Si dangling bond (backed by two N and one O) with an added OH near the Si₂N₂O/Si(001) interface, in the amorphous Si₂N₂O, 3.4 Å away from interface 2 by HSE06 (remark: one site in one model; the site was built around H, so may be tight; a lower structure may be missing; the passivant also bonds to other atoms; not checked against measurements) → dissociation energy into the defect plus a free OH radical (positive if bound), charge 0 conserved 4.69 eV, E_b(OH) relative to the isolated OH radical, E_b > 0 if bound, E_F = E_V of Si 2.90 eV, E_bind (gas-phase OH radical reference, >0 = bound), E_F at midgap of Si 3.46 eV, energy to remove the bound OH as a free radical, with E_F at the CBM of Si 4.03 eV
a Ge dangling bond (backed by three Ge) with added OH near the interface of HfO2 on Ge(001), 0.4 Å into the Ge from interface 1, the upper (001) face of Ge against HfO2 by HSE06 (remark: one site in one model; the site was built around H, so may be tight; a lower structure may be missing; the passivant also bonds to other atoms; includes a wider rearrangement of the stack; not checked against measurements) → dissociation energy into the defect plus a free OH radical (positive if bound), charge 0 conserved 3.31 eV, E_b(OH) relative to the isolated OH radical, E_b > 0 if bound, E_F = E_V of Ge 3.31 eV, E_bind (gas-phase OH radical reference, >0 = bound), E_F at midgap of Ge 3.05 eV, energy to remove the bound OH as a free radical, with E_F at the CBM of Ge 2.72 eV